Relaxed structures from a DFT study of interstitial Ni at the 90° Shockley partial in Si (Fd-3m)

They can include metastable forms and reference structures, such as a clean host or a free molecule. Learned potentials proposed many of the starting structures, and made any amorphous part.

The defect in the dipole's cell (NiSi576, charge +2), relaxed in r2SCAN:
577
Lattice="18.8433 -18.9121 -0.0004 21.0148 18.9121 -0.0003 0 0 15.3992" pbc="T T T"
Si 16.454 -12.979 0.05
Si 23.08 -12.99 0.046
Si 18.671 -12.197 0.041
Si 25.256 -12.158 0.035
Si 11.929 -9.84 0.033
Si 14.168 -9.043 0
Si 9.706 -5.785 0.048
Si 30.713 3.412 0.049
Si 30.714 5.82 0.041
Si 32.948 6.675 0.049
Si 26.257 9.063 0.001
Si 28.495 9.863 0.034
Si 15.188 12.137 0
Si 21.756 12.214 0.042
Si 17.352 12.998 0.04
Si 21.004 -16.15 0.106
Si 16.559 -15.339 0.095
Si 7.476 -6.651 0.054
Si 9.696 -3.371 0.069
Si 31.811 -2.911 0.124
Si 5.068 -2.748 0.112
Si 35.359 2.773 0.103
Si 8.646 2.893 0.13
Si 4.341 3.567 0.105
Si 23.972 13 0.051
Si 17.233 15.352 0.097
Si 23.868 15.361 0.098
Si 19.415 16.165 0.106
Si 37.948 -0.388 0.197
Si 2.48 0.404 0.199
Si 4.736 -0.393 0.265
Si 35.697 0.42 0.259
Si 9.088 0.616 0.534
Si 31.323 -0.583 0.564
Si 29.064 -0.605 1.439
Si 11.358 0.625 1.422
Si 15.744 -0.396 1.686
Si 22.417 -0.382 1.748
Si 18.006 0.393 1.747
Si 24.678 0.41 1.689
Si 26.373 -5.92 1.837
Si 26.434 -3.582 1.8
Si 13.149 -3.473 1.822
Si 19.902 -3.537 1.822
Si 28.647 -2.889 1.789
Si 15.449 -2.742 1.815
Si 22.138 -2.733 1.811
Si 18.288 2.743 1.81
Si 24.975 2.756 1.817
Si 11.775 2.907 1.78
Si 20.523 3.549 1.821
Si 27.273 3.492 1.825
Si 13.99 3.593 1.796
Si 14.053 5.931 1.839
Si 15.293 -9.831 1.929
Si 21.946 -9.841 1.916
Si 28.509 -9.81 1.861
Si 17.524 -9.051 1.917
Si 24.143 -9.036 1.904
Si 30.709 -6.816 1.854
Si 17.559 -6.686 1.873
Si 24.166 -6.69 1.862
Si 13.084 -5.853 1.878
Si 19.792 -5.898 1.863
Ni 32.834 -1.689 1.918
Si 20.634 5.911 1.864
Si 27.339 5.871 1.88
Si 16.261 6.696 1.86
Si 22.866 6.702 1.874
Si 9.681 6.788 1.857
Si 16.286 9.041 1.904
Si 22.901 9.067 1.918
Si 11.895 9.784 1.861
Si 18.481 9.852 1.916
Si 25.132 9.851 1.931
Si 17.689 -16.137 2.029
Si 19.892 -15.349 2.023
Si 13.09 -13.004 1.98
Si 19.782 -12.99 1.973
Si 15.317 -12.202 1.968
Si 21.983 -12.198 1.964
Si 10.814 -9.02 1.96
Si 10.827 -6.617 1.961
Si 32.928 -6.146 1.963
Si 6.32 -5.885 1.985
Si 32.871 -3.867 2.012
Si 6.244 -3.513 2.024
Si 34.978 -2.775 2.023
Si 8.467 -2.649 2.031
Si 31.944 2.717 2.006
Si 5.435 2.765 2.041
Si 34.184 3.536 2.015
Si 7.566 3.656 2.042
Si 7.501 5.986 1.968
Si 29.595 6.639 1.96
Si 29.609 9.042 1.96
Si 18.443 12.21 1.964
Si 25.108 12.222 1.971
Si 20.643 13.004 1.973
Si 20.527 15.363 2.023
Si 22.731 16.154 2.03
Si 1.407 -0.397 2.118
Si 39.014 0.413 2.119
Si 34.627 -0.363 2.21
Si 5.803 0.419 2.213
Si 8.084 -0.314 2.395
Si 32.274 0.44 2.518
Si 12.373 -0.307 3.416
Si 28.044 0.321 3.432
Si 25.752 -0.391 3.59
Si 14.667 0.403 3.587
Si 29.681 -3.72 3.725
Si 16.553 -3.537 3.746
Si 23.205 -3.525 3.74
Si 18.814 -2.751 3.743
Si 25.427 -2.736 3.716
Si 12.025 -2.648 3.739
Si 19.085 -0.398 3.679
Si 21.339 0.41 3.679
Si 14.998 2.747 3.714
Si 28.398 2.664 3.742
Si 21.612 2.763 3.744
Si 17.221 3.534 3.738
Si 23.872 3.552 3.747
Si 10.772 3.753 3.73
Si 18.636 -9.837 3.847
Si 25.227 -9.819 3.835
Si 14.168 -9.044 3.85
Si 20.852 -9.047 3.836
Si 27.427 -9.041 3.787
Si 14.198 -6.664 3.808
Si 20.885 -6.686 3.793
Si 27.433 -6.718 3.767
Si 29.655 -6.031 3.77
Si 16.451 -5.901 3.793
Si 23.1 -5.884 3.781
Si 17.327 5.892 3.783
Si 23.974 5.915 3.795
Si 10.776 6.057 3.772
Si 12.998 6.732 3.769
Si 19.54 6.697 3.793
Si 26.226 6.682 3.809
Si 13 9.052 3.792
Si 19.574 9.059 3.837
Si 15.207 9.805 3.845
Si 21.789 9.852 3.848
Si 16.552 -15.344 3.945
Si 16.451 -12.982 3.9
Si 23.08 -12.989 3.896
Si 18.669 -12.199 3.891
Si 25.257 -12.156 3.886
Si 11.929 -9.843 3.883
Si 7.476 -6.652 3.904
Si 9.706 -5.786 3.899
Si 9.696 -3.371 3.919
Si 31.806 -2.815 3.92
Si 30.724 3.395 3.92
Si 30.717 5.809 3.899
Si 32.948 6.672 3.901
Si 26.257 9.063 3.851
Si 28.495 9.863 3.885
Si 15.187 12.134 3.915
Si 21.756 12.214 3.892
Si 17.347 13.006 3.894
Si 23.972 12.999 3.901
Si 23.868 15.361 3.947
Si 21.004 -16.149 3.957
Si 5.068 -2.748 3.962
Si 37.94 -0.391 4.049
Si 2.48 0.404 4.049
Si 35.352 2.763 3.958
Si 8.646 2.893 3.98
Si 4.342 3.568 3.955
Si 17.218 15.364 3.951
Si 19.409 16.162 3.952
Si 4.736 -0.393 4.115
Si 35.682 0.406 4.126
Si 31.278 -0.548 4.438
Si 9.088 0.616 4.385
Si 29.023 -0.608 5.311
Si 11.358 0.624 5.272
Si 15.745 -0.397 5.536
Si 24.677 0.409 5.54
Si 26.438 -3.586 5.646
Si 28.653 -2.899 5.631
Si 22.416 -0.382 5.599
Si 18.007 0.392 5.597
Si 11.775 2.906 5.63
Si 13.99 3.591 5.647
Si 28.52 -9.796 5.711
Si 30.738 -6.782 5.705
Si 17.559 -6.688 5.723
Si 24.164 -6.692 5.712
Si 13.085 -5.853 5.728
Si 19.792 -5.899 5.713
Si 26.37 -5.923 5.688
Si 13.149 -3.473 5.672
Si 19.903 -3.538 5.672
Si 15.449 -2.742 5.665
Si 22.138 -2.733 5.661
Si 18.288 2.742 5.66
Si 24.975 2.755 5.667
Si 20.523 3.549 5.671
Si 27.274 3.491 5.673
Si 14.054 5.929 5.69
Si 20.634 5.911 5.714
Si 27.339 5.87 5.73
Si 16.262 6.69 5.716
Si 22.866 6.702 5.724
Si 9.686 6.799 5.707
Si 11.905 9.812 5.711
Si 13.088 -13.009 5.832
Si 19.781 -12.991 5.823
Si 15.315 -12.205 5.819
Si 21.981 -12.199 5.814
Si 15.292 -9.833 5.779
Si 21.944 -9.842 5.766
Si 17.524 -9.052 5.767
Si 10.814 -9.021 5.81
Si 24.142 -9.037 5.754
Si 10.827 -6.618 5.811
Si 32.911 -5.958 5.806
Si 6.32 -5.885 5.835
Si 7.506 5.992 5.818
Si 29.595 6.638 5.812
Si 16.289 9.032 5.765
Si 29.61 9.041 5.811
Si 22.901 9.067 5.768
Si 18.48 9.852 5.766
Si 25.132 9.851 5.781
Si 18.443 12.211 5.813
Si 25.108 12.222 5.82
Si 20.642 13.004 5.824
Si 17.689 -16.139 5.878
Si 19.891 -15.349 5.873
Si 32.848 -3.616 5.853
Si 6.244 -3.513 5.874
Si 34.986 -2.748 5.892
Si 8.467 -2.649 5.881
Si 31.956 2.667 5.884
Si 5.437 2.768 5.891
Si 34.178 3.531 5.87
Si 7.568 3.66 5.891
Si 20.525 15.362 5.87
Si 22.729 16.154 5.878
Si 1.407 -0.398 5.967
Si 39.014 0.412 5.967
Si 34.611 -0.404 6.069
Si 5.804 0.421 6.063
Si 8.084 -0.313 6.245
Si 32.336 0.337 6.283
Si 12.374 -0.307 7.266
Si 28.029 0.325 7.294
Si 25.744 -0.391 7.447
Si 14.668 0.403 7.437
Si 19.085 -0.399 7.529
Si 21.339 0.409 7.53
Si 27.423 -9.046 7.637
Si 20.885 -6.686 7.643
Si 27.426 -6.726 7.618
Si 29.646 -6.046 7.619
Si 16.451 -5.901 7.643
Si 23.1 -5.884 7.631
Si 29.651 -3.74 7.586
Si 16.553 -3.538 7.596
Si 23.208 -3.525 7.589
Si 18.814 -2.752 7.593
Si 25.43 -2.737 7.564
Si 12.025 -2.648 7.589
Si 14.998 2.746 7.565
Si 28.395 2.665 7.594
Si 21.612 2.762 7.593
Si 17.221 3.531 7.589
Si 23.872 3.551 7.596
Si 10.773 3.757 7.579
Si 17.329 5.888 7.635
Si 23.974 5.915 7.644
Si 10.778 6.062 7.62
Si 12.998 6.74 7.617
Si 19.54 6.697 7.642
Si 13.001 9.061 7.638
Si 16.451 -12.984 7.75
Si 23.08 -12.991 7.745
Si 18.668 -12.2 7.741
Si 25.255 -12.158 7.735
Si 11.928 -9.844 7.734
Si 18.636 -9.837 7.697
Si 25.225 -9.823 7.685
Si 14.167 -9.045 7.7
Si 20.852 -9.047 7.685
Si 14.197 -6.665 7.658
Si 9.706 -5.786 7.748
Si 30.716 5.804 7.749
Si 26.226 6.682 7.659
Si 19.574 9.059 7.686
Si 26.257 9.062 7.701
Si 15.197 9.842 7.679
Si 21.789 9.851 7.698
Si 28.495 9.862 7.734
Si 15.165 12.182 7.726
Si 21.756 12.214 7.742
Si 17.343 13.006 7.742
Si 21.004 -16.15 7.806
Si 16.553 -15.345 7.795
Si 7.476 -6.652 7.754
Si 9.696 -3.371 7.769
Si 31.778 -2.874 7.812
Si 5.067 -2.747 7.811
Si 35.353 2.765 7.809
Si 8.647 2.895 7.829
Si 30.725 3.389 7.77
Si 4.341 3.567 7.805
Si 32.946 6.67 7.752
Si 23.972 13 7.751
Si 17.24 15.36 7.804
Si 23.867 15.361 7.795
Si 19.42 16.165 7.805
Si 37.942 -0.388 7.898
Si 2.479 0.404 7.899
Si 4.736 -0.392 7.964
Si 35.685 0.41 7.967
Si 9.089 0.618 8.233
Si 31.332 -0.602 8.259
Si 29.059 -0.611 9.137
Si 11.359 0.626 9.12
Si 15.745 -0.398 9.386
Si 18.007 0.39 9.448
Si 24.673 0.41 9.394
Si 26.371 -5.921 9.538
Si 26.434 -3.582 9.501
Si 13.149 -3.474 9.522
Si 19.904 -3.538 9.522
Si 28.648 -2.895 9.486
Si 15.449 -2.743 9.515
Si 22.14 -2.733 9.511
Si 22.414 -0.382 9.451
Si 18.29 2.739 9.51
Si 24.974 2.756 9.517
Si 11.776 2.908 9.479
Si 20.523 3.549 9.52
Si 27.273 3.491 9.525
Si 13.99 3.594 9.495
Si 14.053 5.934 9.538
Si 15.292 -9.834 9.629
Si 21.945 -9.841 9.616
Si 28.52 -9.797 9.56
Si 17.524 -9.052 9.616
Si 24.142 -9.036 9.604
Si 30.739 -6.784 9.555
Si 17.559 -6.688 9.573
Si 24.165 -6.69 9.562
Si 13.084 -5.853 9.578
Si 19.792 -5.899 9.563
Si 20.635 5.91 9.563
Si 27.338 5.871 9.58
Si 16.259 6.703 9.557
Si 22.866 6.702 9.573
Si 9.686 6.799 9.556
Si 16.282 9.049 9.598
Si 22.902 9.067 9.618
Si 11.905 9.811 9.56
Si 18.479 9.854 9.614
Si 25.132 9.851 9.63
Si 17.69 -16.138 9.728
Si 19.891 -15.348 9.722
Si 13.088 -13.01 9.682
Si 19.782 -12.99 9.672
Si 15.315 -12.205 9.669
Si 21.982 -12.198 9.663
Si 10.813 -9.021 9.659
Si 10.827 -6.617 9.661
Si 32.918 -5.975 9.661
Si 6.32 -5.883 9.683
Si 32.855 -3.642 9.728
Si 6.243 -3.512 9.723
Si 34.986 -2.752 9.737
Si 8.466 -2.648 9.73
Si 31.956 2.663 9.732
Si 5.437 2.768 9.74
Si 34.177 3.53 9.721
Si 7.568 3.66 9.741
Si 7.506 5.991 9.667
Si 29.595 6.636 9.661
Si 29.61 9.04 9.66
Si 18.442 12.212 9.661
Si 25.109 12.223 9.67
Si 20.642 13.005 9.672
Si 20.533 15.363 9.722
Si 22.733 16.154 9.729
Si 1.407 -0.398 9.817
Si 39.014 0.413 9.818
Si 34.619 -0.405 9.916
Si 5.806 0.421 9.912
Si 8.085 -0.313 10.093
Si 32.34 0.329 10.115
Si 12.373 -0.307 11.114
Si 28.05 0.321 11.13
Si 25.756 -0.391 11.292
Si 14.667 0.403 11.285
Si 29.652 -3.74 11.438
Si 16.553 -3.537 11.446
Si 23.207 -3.525 11.442
Si 18.814 -2.752 11.443
Si 25.429 -2.735 11.418
Si 12.024 -2.647 11.438
Si 19.084 -0.4 11.38
Si 21.338 0.41 11.382
Si 14.998 2.747 11.412
Si 28.398 2.663 11.442
Si 21.611 2.763 11.443
Si 17.221 3.534 11.434
Si 23.871 3.552 11.446
Si 10.773 3.756 11.429
Si 18.636 -9.837 11.547
Si 25.225 -9.823 11.534
Si 14.167 -9.045 11.549
Si 20.852 -9.046 11.535
Si 27.423 -9.046 11.486
Si 14.197 -6.664 11.507
Si 20.886 -6.686 11.493
Si 27.427 -6.726 11.468
Si 29.646 -6.045 11.467
Si 16.451 -5.901 11.493
Si 23.1 -5.883 11.482
Si 17.327 5.892 11.476
Si 23.973 5.916 11.494
Si 10.778 6.06 11.47
Si 12.998 6.738 11.466
Si 19.54 6.697 11.491
Si 26.225 6.684 11.508
Si 13.001 9.059 11.487
Si 19.575 9.058 11.533
Si 15.201 9.831 11.528
Si 21.789 9.852 11.546
Si 16.554 -15.345 11.645
Si 16.451 -12.983 11.599
Si 23.08 -12.99 11.595
Si 18.668 -12.199 11.591
Si 25.255 -12.157 11.585
Si 11.928 -9.843 11.583
Si 7.475 -6.65 11.603
Si 9.706 -5.785 11.597
Si 9.695 -3.371 11.618
Si 30.727 3.387 11.619
Si 30.717 5.803 11.598
Si 32.946 6.672 11.6
Si 26.256 9.064 11.551
Si 28.494 9.865 11.582
Si 15.172 12.166 11.576
Si 21.756 12.214 11.59
Si 17.345 13.003 11.592
Si 23.972 13 11.6
Si 17.242 15.359 11.65
Si 23.869 15.361 11.647
Si 21.004 -16.15 11.655
Si 31.78 -2.877 11.67
Si 5.068 -2.748 11.662
Si 37.942 -0.389 11.75
Si 2.482 0.404 11.747
Si 35.354 2.764 11.659
Si 8.647 2.894 11.679
Si 4.342 3.567 11.654
Si 19.421 16.165 11.654
Si 4.738 -0.392 11.813
Si 35.685 0.408 11.818
Si 31.339 -0.602 12.104
Si 9.088 0.617 12.084
Si 29.067 -0.609 12.985
Si 11.358 0.625 12.971
Si 15.744 -0.396 13.235
Si 24.682 0.41 13.241
Si 28.654 -2.892 13.34
Si 22.419 -0.382 13.3
Si 18.005 0.393 13.297
Si 11.775 2.906 13.329
Si 13.99 3.592 13.345
Si 28.519 -9.798 13.409
Si 30.738 -6.785 13.403
Si 17.559 -6.687 13.423
Si 24.166 -6.69 13.413
Si 13.084 -5.852 13.427
Si 19.792 -5.899 13.413
Si 26.373 -5.92 13.388
Si 26.439 -3.581 13.352
Si 13.149 -3.473 13.371
Si 19.903 -3.538 13.372
Si 15.449 -2.742 13.364
Si 22.138 -2.732 13.361
Si 18.288 2.744 13.359
Si 24.974 2.756 13.366
Si 27.272 3.493 13.37
Si 20.522 3.55 13.371
Si 14.053 5.93 13.386
Si 20.634 5.911 13.413
Si 27.338 5.873 13.428
Si 16.262 6.691 13.405
Si 22.865 6.703 13.423
Si 9.685 6.798 13.406
Si 16.288 9.034 13.443
Si 11.904 9.81 13.409
Si 13.087 -13.008 13.53
Si 19.782 -12.989 13.522
Si 15.315 -12.204 13.518
Si 21.983 -12.198 13.513
Si 15.292 -9.833 13.479
Si 21.946 -9.841 13.466
Si 17.524 -9.052 13.466
Si 10.814 -9.019 13.508
Si 24.143 -9.035 13.454
Si 10.827 -6.616 13.51
Si 32.92 -5.982 13.502
Si 6.32 -5.884 13.534
Si 7.505 5.991 13.517
Si 29.593 6.644 13.505
Si 29.608 9.045 13.507
Si 22.901 9.067 13.467
Si 18.481 9.849 13.463
Si 25.131 9.851 13.48
Si 18.445 12.206 13.508
Si 25.108 12.222 13.52
Si 20.643 13.004 13.521
Si 17.691 -16.138 13.578
Si 19.893 -15.348 13.572
Si 32.865 -3.651 13.575
Si 6.244 -3.513 13.574
Si 34.992 -2.752 13.583
Si 8.466 -2.649 13.58
Si 31.956 2.661 13.582
Si 5.437 2.767 13.59
Si 34.177 3.532 13.568
Si 7.568 3.659 13.591
Si 20.53 15.363 13.573
Si 22.732 16.154 13.58
Si 1.411 -0.397 13.665
Si 39.019 0.413 13.665
Si 34.621 -0.407 13.769
Si 5.804 0.42 13.762
Si 8.084 -0.313 13.944
Si 32.343 0.324 13.97
Si 12.373 -0.307 14.965
Si 28.055 0.327 14.978
Si 25.76 -0.389 15.142
Si 14.667 0.403 15.136
Si 19.084 -0.398 15.228
Si 21.339 0.41 15.228
Si 27.425 -9.045 15.336
Si 20.886 -6.684 15.343
Si 27.43 -6.724 15.317
Si 29.651 -6.036 15.314
Si 16.452 -5.9 15.342
Si 23.101 -5.882 15.332
Si 29.663 -3.727 15.297
Si 16.553 -3.536 15.296
Si 23.207 -3.523 15.29
Si 18.813 -2.75 15.292
Si 25.429 -2.733 15.266
Si 12.025 -2.647 15.288
Si 14.998 2.747 15.263
Si 28.392 2.67 15.289
Si 21.612 2.763 15.293
Si 17.22 3.534 15.287
Si 23.872 3.552 15.296
Si 10.772 3.753 15.279
Si 17.327 5.892 15.33
Si 23.973 5.916 15.344
Si 10.777 6.058 15.319
Si 12.998 6.733 15.315
Si 19.54 6.697 15.342
Si 12.999 9.053 15.335
Si 18.638 -9.835 15.396
Si 25.226 -9.822 15.384
Si 20.853 -9.045 15.385
Si 14.198 -6.663 15.357
Si 26.226 6.682 15.358
Si 19.574 9.059 15.386
Si 15.206 9.807 15.372
Si 21.789 9.851 15.397
